Computed values

Cd4ZnSe2Te3 (C2), I substituting for Te (site 3 of 3), 1 in 9
functional: HSE
calculated widest gap near the Fermi level: 1.276 eV
calculated gap between filled and empty levels: 0.000 eV

InAlGaP2As (C2)
functional: PET-OMAD-S (machine-learned potential)
longitudinal speed of sound in a polycrystal: 5.229 km/s
transverse speed of sound in a polycrystal: 2.841 km/s
elastic Debye temperature: 333.2 K

Ti7CN6 (C2/m), neutral N vacancy (site 2 of 3), 42-atom cell
functional: HSE
density of states within about 0.4 eV of the Fermi level: 0.313 states/eV per atom

fergusonite LuNbO4, ruthenium at the niobium position (Ru_Nb), doped with 25% ruthenium
functional: r²SCAN
net spin moment of the cell: 1 μB
largest spin moment on one atom: 0.542 μB

Ba2Ir2BGe2 (C2/m)
functional: PET-OMAD-S (machine-learned potential)
formation energy: -0.6 eV per atom

Zn4NiP7 (P1), far pair
functional: r²SCAN
lattice constant a: 7.224 Å
lattice constant b: 7.500 Å
lattice constant c: 8.596 Å
shortest distance between the two Ni atoms: 2.891 Å

cesium potassium cadmium phosphide Cs2K2CdP2 (R-3m), neutral antisite cesium on the potassium sublattice (Cs_K), 49-atom simulation cell, with respect to the elemental phases
functional: HSE
formation energy: 0.1 eV

Sc3Pt7Si4 (P-1), Nb substituting for Sc (16-fold site), 1 in 6
functional: HSE
density of states within about 0.4 eV of the Fermi level: 0.359 states/eV per atom